Simulation summary

HSE06 predicts that NbCrI₆ (#146) has a calculated smallest direct band-gap energy Eg,dir of 1.05 eV and a calculated Eg (with SOC) of 0.92 eV.
r²SCAN gives MnFeGa2 (P4/mmm) a minimum swap energy ΔE_swap over pairs of unlike atoms of 0.19 eV.
HSE06 predicts that GaCdAgTe₃ (#20) has a calculated smallest direct band-gap energy Eg,dir of 1.29 eV.
r²SCAN gives FeB-type hafnium monosilicide a minimum swap energy ΔE_swap over pairs of unlike atoms of 5.69 eV.